## Co30Lu6P19 (P-6, No. 174)
r2SCAN meta-GGA results
saturation magnetization: 0.16 T
spin polarization at the Fermi level: 25 %

## BaP2S8U (P42/mbc, No. 135)
r²SCAN+rVV10 results
saturation magnetization: 0.076 T

## Na3Gd(PO4)2 (P-1)
r2SCAN meta-GGA results
saturation magnetization: 0.48 T

## MgVF6 (C2)
r²SCAN+U results
saturation magnetization: 0.13 T